{"compound": "decomposition of *CH₃OH to *CH₃ and *OH on CO-modified Mo(110) (CO coverage 7.1 nm⁻²)", "system": "slab cell with a surface area of 1.12 nm²", "method": "RPBE//rev-vdW-DF2", "remark": "a lower path, on which other bonds change too, may exist; any barrier to entering the layer is left out", "energy of the transition state relative to the gas-phase reactant [eV]": 1.08}